Calculated properties

Zr3MoS4Se2Te2 in P1 by PBEsol+SOC -> electronic density of states near the Fermi level (within about 0.4 eV) 0.554 states/eV per atom, highest spin magnetic moment among all atomic sites 0.855 μ_B, maximum absolute local orbital moment 0.010 μ_B